Simulation summary

PBEsol predicts that a thin (110)-oriented layer of Al₄Ni₃Ru₂Ti (thickness ≈ 8 Å, Ag substituted for the outermost Al) has a density of states within about 0.2 eV of the Fermi energy of 0.681 states/eV per atom.